First-principles data

cluster of 3 platinum atoms on the otherwise adsorbate-free (110) face of rutile TiO2, minimum-energy piled-up or vertical arrangement by r²SCAN+rVV10 (remark: depends on the slab's thickness) -> closest Pt···Pt contact within the cluster 2.41 Å, d_min(O_surf) 2.10 Å, sum of the Bader charges of the cluster atoms 0.26 e, net Hirshfeld spin moment of the cluster 0.0 μB, cluster adhesion energy referenced to the unrelaxed gas-phase cluster in its supported shape (positive means bound) 4.30 eV
2-atom Pt cluster on the Rh(111) surface, minimum-energy piled-up or vertical arrangement by DFT-PBEsol -> closest Pt···Pt contact within the cluster 2.30 Å, d_min(Rh_surf) 2.49 Å, sum of the Bader charges of the cluster atoms -0.27 e, net Hirshfeld spin moment of the cluster 0.0 μB, cluster adhesion energy referenced to the unrelaxed gas-phase cluster in its supported shape (positive means bound) 4.34 eV
4-atom Pt nanocluster on W(110) with O occupying threefold hollows in a (2×1) superstructure at 50% of a monolayer, minimum-energy piled-up or vertical arrangement by r²SCAN+rVV10 -> closest Pt···Pt contact within the cluster 2.47 Å, d_min(W_surf) 2.54 Å, sum of the Bader charges of the cluster atoms -1.62 e, net Hirshfeld spin moment of the cluster 0.0 μB, cluster adhesion energy referenced to the unrelaxed gas-phase cluster in its supported shape (positive means bound) 12.52 eV